Simulation summary

Task: estimate the TASK on r2SCAN geometries result for 4H-SiC:V (P63mc, [V] = 1.3×10²¹ cm⁻³, 2.78% of C sites) (neutral dopants in a periodic supercell, hexagonal site with 4 Si neighbours, lattice fixed at the undoped host's r2SCAN values, site symmetry m, without spin-orbit coupling) (remark: not checked against measurements; another form is close in energy, and other methods may prefer it).
Answer: computed mean energy of the second-lowest minority-spin V d level in the gap (above the valence band edge) 1.99 eV, computed bottom of the second-lowest minority-spin V d level in the gap (above the valence band edge) 1.91 eV, computed top of the second-lowest minority-spin V d level in the gap (above the valence band edge) 2.04 eV, filling of the second-lowest minority-spin V d level in the gap 100 % and share on V of the second-lowest minority-spin V d level in the gap 60 %

Q: What does r2SCAN+rVV10 give for the reaction O-SiH2(NHtBu)* + HCOOH → O-SiH2(O2CH)* + tBuNH2 (co-reactant's ligand exchange; following O-H* + SiH2(NHtBu)2 → O-SiH2(NHtBu)* + tBuNH2; the grafted Si is bonded to one O of the surface) on α-cristobalite SiO2(101) with 4.9 single silanols per nm² (1.63 nm² cell) (remark: this method missed its lab check on barriers; a barrierless path may exist; a higher saddle may lie on the way; a lower path may exist; the saddle covers only a later part of the step)?
A: The activation barrier (from the adsorbed state) is 0.32 eV, the transition-state energy (relative to the separated reactants) is -0.41 eV and the overall barrier (largest rise from any state to a later one, desorption included) is 0.75 eV.

Task: estimate the r2SCAN+rVV10 result for the reaction C3H8(g) → CH(CH3)2* + H* (dissociative adsorption; CH(CH3)2 goes to the Al atom and H to the N atom) at two top atoms that face each other across a trough (bare Al and bare N) on clean (10-10)-oriented AlN surface (1.23 nm² supercell).
Answer: change in the cell's outward dipole (at the transition state, from the surface before the step) 0.18 e Å and change in the cell's outward dipole (with the products adsorbed, from the surface before the step) 0.06 e Å

Task: estimate the rev-vdW-DF2 result for the decomposition of NbBr5* to NbBr4* + Br* over silicon-terminated NbSi2(10-12) with preadsorbed iodine (5.2 atoms/nm²) (surface cell area 1.53 nm²) (remark: this method missed its lab check on clean surfaces' barriers; the saddle has no imaginary mode on a rigid slab; the surface itself rearranges; the layer rearranges into a higher form than its reference, and a lower one may exist; it binds differently on the clean surface).
Answer: energy of the transition state less that on the clean surface, both relative to the gas 3.00 eV

Task: estimate the RPBE on rescaled r2SCAN geometries result for the Si_Ru + N_i defect complex in hexagonal Ru [P63/mmc] (separated by 4.50 Å, 1 host atom adjacent to both, 6 Ru around N, 96-site supercell) (remark: not checked against measurements; the interaction reaches far, so further shells and periodic images may matter).
Answer: binding energy (positive if they attract) 0.092 eV

Task: estimate the r²SCAN result for an O atom (bonded to 4 In; 2.66 Å from the defect) at an O vacancy with one H 2.8 Å away (charge -1; as H on metal; the missing O was bonded to 4 In; the metals nearest to the vacant site are In at 1.8 Å, In at 2.1 Å, In at 2.1 Å, In at 2.6 Å and In at 3.7 Å) in amorphous In2O3 (remark: such values missed their lab check; a learned potential made the glass; it may ionize in a larger cell; metals trap two of the electrons, and in HSE06 such forms are almost never as stable as charge +1).
Answer: quadrupole coupling C_Q of ¹⁷O 2.79 MHz and field-gradient asymmetry η 0.57

Q: What does HSE give for B on In's site next to interstitial H in zinc-blende InP [F-43m] (charge 0, spin 1/2, about C3v symmetry, nucleus: P with 4 In at 2.55 to 2.56 Å, 4.02 Å from the atom with the most spin, mean of 3 alike) (remark: this charge is never the stable one; the isotropic part lacks core polarization)?
A: The isotropic ³¹P hyperfine coupling a is 36.3 MHz and the axial ³¹P hyperfine coupling b (A∥ = a + 2b) is 8.11 MHz.

Task: estimate the rev-vdW-DF2 result for Si2Cl6 adsorbed on Si-terminated CoSi2(111) precovered with 5.4 Co per nm² (1.12 nm² cell).
Answer: shortest bond from adsorbate Cl to surface Co 2.34 Å, longest Cl-Si bond length within the adsorbate 2.10 Å and Si-Si bond length within the adsorbate 2.36 Å

Q: What does HISS give for Si dangling bond back-bonded to two Si and one O near the HfO2/Si(001) interface (0.6 Å into the Si from interface 2, the lower (001) face of Si against HfO2, total charge 0, reaction: among the atoms of Si-F + H2O, a step that breaks Si-F, Hf-O, O-Hf, Hf-O and O-H and forms Si-O, O-Hf, O-H, Hf-F and Hf-O) (remark: one path at one site in one model; an end point may not be fully relaxed; not checked against measurements)?
A: The energy of the initial state relative to the neutral passivated site alone and H2O in the gas is -0.92 eV.

Task: estimate the r2SCAN molecular dynamics result for the recoil ejection of HfCl4 from the surface of reconstructed bare monoclinic HfO2(001) with O then replaced by 2 Cl at 5.7 per nm² (6.713 eV recoil along the outward surface normal applied to HfCl4 as a unit, bridging ligands included, 2 Hf-O and 3 Cl-Hf surface bonds, Hf 2.26 Å beneath the topmost atom, 1.06 nm² supercell, T = 0 K, single MD trajectory) (remark: may be off, as the trajectory didn't conserve energy well).
Answer: force pulling the HfCl4 back (at 806.02 fs) -0.14 eV/Å, force pulling the HfCl4 back (at 893.02 fs) -0.07 eV/Å, force pulling the HfCl4 back (at 980.01 fs) 0.01 eV/Å and force pulling the HfCl4 back (at 1064.01 fs) 0.02 eV/Å

Q: What does LAK on r2SCAN geometries give for an In atom (bonded to 5 O at 2.08 to 2.27 Å) in amorphous In-Ga-Zn-O (In:Ga:Zn = 1:1:4) (quenched structure 6, no defects) (remark: such values missed their lab check, which had only other elements; a learned potential made the glass)?
A: The quadrupole coupling C_Q of ¹¹⁵In is -172 MHz.

Task: estimate the HSE06-D3(BJ)//r2SCAN+rVV10 result for the reaction O-H* + TiCl4 → O-TiCl3* + HCl (first ligand exchange) on amorphous Al2O3 with 7.2 OH/nm² (1.11 nm² surface cell) (remark: not checked against measurements; one patch of a glass that a learned potential made).
Answer: adsorption energy before reaction (negative if bound) -1.75 eV

Task: estimate the TASK on r2SCAN+rVV10 geometries result for hexagonal 2H-WS2 (P63/mmc) with W sites 3.12% occupied by V (5.7×10²⁰ dopants/cm³) (layered bulk crystal, periodic neutral dopants, pristine r2SCAN+rVV10 cell, no SOC) (remark: not checked against measurements).
Answer: Fermi level below the valence band edge 0.329 eV and Fermi level below the conduction band edge 1.648 eV

Task: estimate the DD-PBE0 on HSE06 geometries result for Cl on O's site next to N on O's site in β-Ga2O3 [C2/m] (charge +1, spin 1/2, on the O site with 3 Ga at a mean 1.91 Å and the O site with 3 Ga at a mean 1.87 Å, about C1 symmetry).
Answer: net spin on all the Cl atoms 0.01 electrons, net spin on all the Ga atoms -0.01 electrons, net spin on all the N atoms 0.89 electrons and net spin on all the O atoms 0.12 electrons

Q: What does binary-encounter-Bethe (BEB) theory on G0W0 levels//ωB97X-D3(BJ) give for gaseous CoH (name: cobalt monohydride) (remark: not checked against measurements)?
A: The total electron-impact ionization cross section at 50 eV is 4.52 Å², the total electron-impact ionization cross section at 70 eV is 4.87 Å², the total electron-impact ionization cross section at 100 eV is 5.00 Å², the total electron-impact ionization cross section at 200 eV is 4.54 Å², the total electron-impact ionization cross section at 500 eV is 3.10 Å² and the total electron-impact ionization cross section at 1000 eV is 2.02 Å².

Task: estimate the harmonic transition-state theory on RPBE//rev-vdW-DF2 result for the reaction RuCl2(CO)3* → RuCl2(CO)2* + CO* on Ru/Si-terminated CsCl-type RuSi(110) precovered with 16.5 Ru per nm² (surface cell area 0.97 nm²) (remark: the program warned about an electronic state; an adsorbed state may be short-lived; it may split as it lands; the surface itself rearranges; may be too fast, as any rise to the separated fragments isn't counted).
Answer: log10 of the forward rate constant in s⁻¹ (200 °C) 8.6, log10 of the forward rate constant in s⁻¹ (300 °C) 9.3 and log10 of the forward rate constant in s⁻¹ (400 °C) 9.8

Q: What does r²SCAN give for Mn_Ga-Ca_Ga in wurtzite GaN [P63mc] (overall spin moment 3 μB when the defect charge is 0, 4 μB when it is -1) (remark: such values missed their lab check)?
A: The emission width at 0 K (hole capture at charge -1) is 0.41 eV.

Task: estimate the optB88-vdW//rev-vdW-DF2 result for the reaction Pt(CH3)2(Cp)* → Pt(CH3)(Cp)* + CH3* on Pt(111) (remark: this method puts whole depositions too far uphill; an adsorbate's ring lies on the surface, and has nearly left its metal).
Answer: reaction energy (each species adsorbed separately) -0.24 eV

Task: estimate the harmonic transition-state theory on r2SCAN+rVV10//rev-vdW-DF2 result for SiCl2N(CH3)2* dissociation to N(CH3)2* and SiCl2* on the mixed Ni/Si termination of NiSi(010) (b < a < c setting) (remark: the same calculation in rev-vdW-DF2 missed its lab check on barriers).
Answer: log10 of the forward rate constant in s⁻¹ (200 °C) 7.9, log10 of the forward rate constant in s⁻¹ (300 °C) 8.8, log10 of the forward rate constant in s⁻¹ (400 °C) 9.4 and log10 of the backward rate constant in s⁻¹ (300 °C, per site at unit coverages) 4.2

Q: What does rev-vdW-DF2 give for the elementary step CHC(O)CC(O)O* + * → CC(O)CC(O)O* + H* on Ir(100) (remark: this method missed its lab check)?
A: The activation barrier from the adsorbed reactant is 0.98 eV.

Q: What does ωB97X-D3(BJ) give for the TS of the ligand exchange RuH(O)F3(g) + SiH4(g) → RuH2(O)F2(g) + SiH3F(g) (on the S = 0 spin surface)?
A: The Ru-F distance (breaking bond) is 1.97 Å, the Ru-F Mayer bond order (breaking bond) is 0.56, the Si-H distance (breaking bond) is 1.58 Å, the Si-H Mayer bond order (breaking bond) is 0.53, the Ru-H distance (forming bond) is 1.82 Å and the Ru-H Mayer bond order (forming bond) is 0.40.

Q: What does r²SCAN give for Nb migration by the vacancy mechanism in VN [P-6m2] (on V's site, paired with a vacancy of V) (remark: not checked against measurements; activation energies built on it missed their lab check)?
A: The migration barrier (within the (001) plane) is 2.91 eV, the upper bound on the migration barrier (in all three dimensions) is 3.49 eV and the top of the highest hop in which the guest moves (above the lowest guest-vacancy pair) is 2.91 eV.

Task: estimate the LAK ΔSCF on r2SCAN geometries result for an O atom (neighbours In at 2.11 Å (which has 5 O), In at 2.15 Å (6 O), In at 2.23 Å (4 O), In at 2.38 Å (6 O); 1.89 Å from the defect) at an O vacancy (charge 0; the missing O was bonded to 3 In; nearest metals In at 2.1 Å, In at 2.2 Å, In at 2.8 Å, In at 3.6 Å and In at 3.6 Å) in amorphous In-Ga-Zn-O (In:Ga:Zn = 10:1:1) (remark: not checked against measurements; a learned potential made the glass; it may ionize in a larger cell; includes a lasting rearrangement of the glass).
Answer: core-level O 1s binding-energy shift (relative to its element's mean in the defect-free film) 0.01 eV

Task: estimate the rev-vdW-DF2 result for solid Mo(iPr-amd)(C3H7N)Cl3 (C3H7N has SMILES CC(C)[N-2]) (molecular crystal, P21/c, Z = 8 per primitive cell, hypothetical packing taken from the W analogue, ordered model of a disordered structure).
Answer: mean Mo-Cl bond length 2.389 Å, mean Mo-N bond length 2.010 Å, shortest intermolecular Cl-H contact 2.54 Å, shortest intermolecular C-H contact 2.57 Å and shortest intermolecular H-H contact 2.17 Å